Calculated properties

r2SCAN run on rhombohedral Ag1 Au4 Ga2 La1 [R-3m] finished: elastic constant (C11) = 151 GPa, elastic constant (C12) = 87.9 GPa, elastic constant (C13) = 77.7 GPa, elastic constant (C33) = 100 GPa, elastic constant (C44) = 29.4 GPa, elastic constant (C14) = -19.3 GPa
r2SCAN+U run on triclinic Ag2 Co1 F6 Pd1 [P-1] finished: elastic constant (C44) = 17.8 GPa, elastic constant (C55) = 28.7 GPa, elastic constant (C66) = 21.0 GPa, elastic constant (C14) = -9.8 GPa, elastic constant (C15) = -24.2 GPa, elastic constant (C16) = 10.3 GPa
r2SCAN run on orthorhombic Ge1 Ir1 Sr2 [Amm2] finished: elastic constant (C11) = 88.7 GPa, elastic constant (C12) = 27.5 GPa, elastic constant (C13) = 33.8 GPa, elastic constant (C22) = 75.2 GPa, elastic constant (C23) = 32.3 GPa, elastic constant (C33) = 73.7 GPa
r2SCAN run on orthorhombic F6 O1 Sn4 [P212121] finished: elastic constant (C44) = 7.4 GPa, elastic constant (C55) = 16.8 GPa, elastic constant (C66) = 10.7 GPa